We ran ωB97M-V/C-PCM//B3LYP-D4 with no outer waters on the aqueous complexation reaction [Hg(H₂O)₆]2+ + C₂H₃N₃ = [Hg(C₂H₃N₃)(H₂O)₅]2+ + H₂O (ligand, in any protonation state: 1,2,4-triazole) (remark: the same calculation in ωB97M-V/SMD missed its lab check) and found that its log10 of the binding constant at 25 °C is 5.6.
We ran PBE0-D3(BJ)/SMD//B3LYP-D4 with 12 explicit outer waters on the aqueous equilibrium [NbF6(H2O)]⁻ + F⁻ ⇌ [NbF7]²⁻ + H2O (remark: the same calculation in ωB97M-V/SMD missed its lab check; the method's mean absolute error on like measurements is 2.2 log units) and found that its log10 of the binding constant at 25 °C is 2.3.
We ran DLPNO-CCSD(T)/CBS//B3LYP-D4 plus ωB97M-V/SMD solvation with no outer waters on the formation of [In(C₄H₄NO₂)(H₂O)₅]²⁺ from [In(H₂O)₆]³⁺ and C₄H₄NO₂⁻ in aqueous solution with release of H₂O (ligand, in any protonation state: succinimidate) (remark: the same calculation in ωB97M-V/SMD missed its lab check; the method's mean absolute error on like measurements is 9.5 log units) and found that its log10 of the binding constant at 25 °C is 15.8.
When the aqueous equilibrium [Ir(NH3)3(H2O)3]³⁺ + NH3 ⇌ [Ir(NH3)4(H2O)2]³⁺ + H2O is calculated with r2SCAN-D4/SMD//B3LYP-D4 with no outer waters (remark: the same calculation in ωB97M-V/SMD missed its lab check; the method's mean absolute error on like measurements is 8.8 log units), the log10 of the binding constant at 25 °C is 12.0.
We ran PBE0-D3(BJ)/SMD//B3LYP-D4 with no outer waters on the formation of [Ni(C₂H₂N₃)(H₂O)₅]⁺ from [Ni(H₂O)₆]²⁺ and C₂H₂N₃⁻ with release of H₂O in aqueous solution (ligand, in any protonation state: 1,2,4-triazole) (remark: the same calculation in ωB97M-V/SMD missed its lab check; the method's mean absolute error on like measurements is 8.8 log units) and found that its log10 of the binding constant at 25 °C is 11.9.
We ran LC-ωPBE-D3(BJ)/SMD//B3LYP-D4 with no outer waters on the aqueous complexation reaction [VO(H₂O)₅]2+ + NH₃ = [VO(NH₃)(H₂O)₄]2+ + H₂O (remark: the same calculation in ωB97M-V/SMD missed its lab check; the method's mean absolute error on like measurements is 8.8 log units) and found that its log10 of the binding constant at 25 °C is 7.4.
We ran LC-ωPBE-D3(BJ)/SMD//B3LYP-D4 with no outer waters on the aqueous equilibrium [Cu(H2O)4]⁺ + Br⁻ ⇌ [CuBr(H2O)3] + H2O (remark: the same calculation in ωB97M-V/SMD missed its lab check; the method's mean absolute error on like measurements is 8.8 log units) and found that its log10 of the binding constant at 25 °C is 10.5.
When the formation of [Cu(C₂H₂N₃)(H₂O)₅]⁺ from [Cu(H₂O)₆]²⁺ and C₂H₂N₃⁻ with release of H₂O in aqueous solution (ligand, in any protonation state: 1,2,4-triazole) is calculated with r2SCAN-D4/SMD//B3LYP-D4 with no outer waters (remark: the same calculation in ωB97M-V/SMD missed its lab check; the method's mean absolute error on like measurements is 8.8 log units), the log10 of the binding constant at 25 °C is 14.6.
We ran ωB97M-V/SMD//B3LYP-D4 with no outer waters on the reaction [In(H₂O)₆]³⁺ + F⁻ ⇌ [InF(H₂O)₅]²⁺ + H₂O in aqueous solution (remark: this method missed its lab check; the method's mean absolute error on like measurements is 8.1 log units) and found that its log10 of the binding constant at 25 °C is 21.0 and its standard Gibbs energy of reaction at 25 °C is -120.1 kJ/mol.
When the aqueous equilibrium [Ru(H2O)6]³⁺ + C2H2N3⁻ ⇌ [Ru(C2H3N3)(OH)(H2O)4]²⁺ + H2O (ligand, in any protonation state: 1,2,3-triazole) is calculated with ωB97M-V/SMD//B3LYP-D4 with no outer waters (remark: this method missed its lab check; the method's mean absolute error on like measurements is 8.1 log units), the log10 of the binding constant at 25 °C is 27.7 and the standard Gibbs energy of reaction at 25 °C is -158.1 kJ/mol.
We ran ωB97M-V/SMD//B3LYP-D4 with no outer waters on the binding of Cl⁻ to [AlCl(H₂O)₅]²⁺ in aqueous solution to form [AlCl₂(H₂O)₄]⁺ and H₂O (remark: this method missed its lab check; the method's mean absolute error on like measurements is 8.1 log units; a structure keeps a stray imaginary mode) and found that its log10 of the binding constant at 25 °C is 6.0 and its standard Gibbs energy of reaction at 25 °C is -34.2 kJ/mol.
We ran LC-ωPBE-D3(BJ)/SMD//B3LYP-D4 with no outer waters on the formation of [Fe(C₂H₃O₂)(H₂O)₅]⁺ from [Fe(H₂O)₆]²⁺ and C₂H₃O₂⁻ with release of H₂O in aqueous solution (ligand, in any protonation state: acetate) (remark: the same calculation in ωB97M-V/SMD missed its lab check; the method's mean absolute error on like measurements is 8.8 log units) and found that its log10 of the binding constant at 25 °C is 7.0.
When the formation of [Ce(NO₃)(H₂O)₇]²⁺ from [Ce(H₂O)₈]³⁺ and NO₃⁻ in aqueous solution with release of H₂O (ligand, in any protonation state: nitrate) is calculated with PBE0-D3(BJ)/SMD//B3LYP-D4 with 12 explicit outer waters (remark: the same calculation in ωB97M-V/SMD missed its lab check; the method's mean absolute error on like measurements is 2.2 log units), the log10 of the binding constant at 25 °C is -0.7.
When complex formation in water (C₂H₄NO₂⁻ + [Cr(H₂O)₆]³⁺ ⇌ [Cr(C₂H₄NO₂)(H₂O)₄]²⁺ + 2 H₂O) (ligand, in any protonation state: glycinate) is calculated with r2SCAN-D4/SMD//B3LYP-D4 with no outer waters (remark: the same calculation in ωB97M-V/SMD missed its lab check; the method's mean absolute error on like measurements is 8.8 log units), the log10 of the binding constant at 25 °C is 24.0.
When the reaction [V(H₂O)₆]³⁺ + F⁻ ⇌ [VF(H₂O)₅]²⁺ + H₂O in aqueous solution is calculated with PBE0-D3(BJ)/SMD//B3LYP-D4 with 12 explicit outer waters (remark: the same calculation in ωB97M-V/SMD missed its lab check; the method's mean absolute error on like measurements is 2.2 log units), the log10 of the binding constant at 25 °C is 3.8.
When the aqueous equilibrium [Zn(H2O)6]²⁺ + C4H5NO4²⁻ ⇌ [Zn(C4H5NO4)(H2O)3] + 3 H2O (ligand, in any protonation state: L-aspartate) is calculated with ωB97M-V/SMD//B3LYP-D4 with 12 explicit outer waters plus a DLPNO-CCSD(T) correction found without them (remark: the same calculation in ωB97M-V/SMD missed its lab check; the method's mean absolute error on like measurements is 2.3 log units), the log10 of the binding constant at 25 °C is 11.3.
When the aqueous binding of C₆H₄O₂²⁻ to [Zn(H₂O)₆]²⁺ yielding [Zn(C₆H₄O₂)(H₂O)₄] + 2 H₂O (ligand, in any protonation state: catecholate) is calculated with ωB97M-V/SMD//B3LYP-D4 with 12 explicit outer waters (remark: this method missed its lab check; the method's mean absolute error on like measurements is 1.8 log units), the log10 of the binding constant at 25 °C is 13.0 and the standard Gibbs energy of reaction at 25 °C is -74.4 kJ/mol.
We ran r2SCAN-D4/SMD//B3LYP-D4 with no outer waters on the aqueous equilibrium [Sn(H2O)5]²⁺ + CH2N5⁻ ⇌ [Sn(CH3N5)(OH)(H2O)2]⁺ + 2 H2O (ligand, in any protonation state: 5-aminotetrazolate) (remark: the same calculation in ωB97M-V/SMD missed its lab check; the method's mean absolute error on like measurements is 8.8 log units) and found that its log10 of the binding constant at 25 °C is 12.1.
We ran r2SCAN-D4/SMD//B3LYP-D4 with 12 explicit outer waters on complex formation in water (H₃SiO₄⁻ + [Sc(H₂O)₇]³⁺ ⇌ [Sc(H₃SiO₄)(H₂O)₅]²⁺ + 2 H₂O) (ligand, in any protonation state: silicate) (remark: the same calculation in ωB97M-V/SMD missed its lab check; the method's mean absolute error on like measurements is 1.9 log units) and found that its log10 of the binding constant at 25 °C is 6.5.
We ran LC-ωPBE-D3(BJ)/SMD//B3LYP-D4 with no outer waters on the aqueous equilibrium [Co(H2O)6]²⁺ + CH2N5⁻ ⇌ [Co(CH2N5)(H2O)5]⁺ + H2O (ligand, in any protonation state: 5-aminotetrazolate) (remark: the same calculation in ωB97M-V/SMD missed its lab check; the method's mean absolute error on like measurements is 8.8 log units) and found that its log10 of the binding constant at 25 °C is 6.2.
We ran ωB97M-V/C-PCM//B3LYP-D4 with no outer waters on the aqueous equilibrium [YF5(H2O)]²⁻ + F⁻ ⇌ [YF6]³⁻ + H2O (remark: the same calculation in ωB97M-V/SMD missed its lab check) and found that its log10 of the binding constant at 25 °C is 7.7.
When complex formation in water (C₆H₅O₃⁻ + [Ru(H₂O)₆]³⁺ ⇌ [Ru(C₆H₅O₃)(H₂O)₄]²⁺ + 2 H₂O) (ligand, in any protonation state: maltolate) is calculated with ωB97M-V/SMD//B3LYP-D4 with no outer waters (remark: this method missed its lab check; the method's mean absolute error on like measurements is 8.1 log units), the log10 of the binding constant at 25 °C is 30.6 and the standard Gibbs energy of reaction at 25 °C is -174.5 kJ/mol.
We ran PBE0-D3(BJ)/SMD//B3LYP-D4 with 12 explicit outer waters on the aqueous equilibrium [Ru(H2O)6]³⁺ + C4H13N3 ⇌ [Ru(C4H13N3)(H2O)3]³⁺ + 3 H2O (ligand, in any protonation state: diethylenetriamine) (remark: the same calculation in ωB97M-V/SMD missed its lab check; the method's mean absolute error on like measurements is 2.2 log units) and found that its log10 of the binding constant at 25 °C is 32.1.
We ran ωB97M-V/SMD//B3LYP-D4 with 12 explicit outer waters plus a DLPNO-CCSD(T) correction found without them on the aqueous equilibrium [In(H2O)6]³⁺ + C2H2N3⁻ ⇌ [In(C2H3N3)(OH)(H2O)4]²⁺ + H2O (ligand, in any protonation state: 1,2,3-triazole) (remark: the same calculation in ωB97M-V/SMD missed its lab check; the method's mean absolute error on like measurements is 2.3 log units) and found that its log10 of the binding constant at 25 °C is 8.7.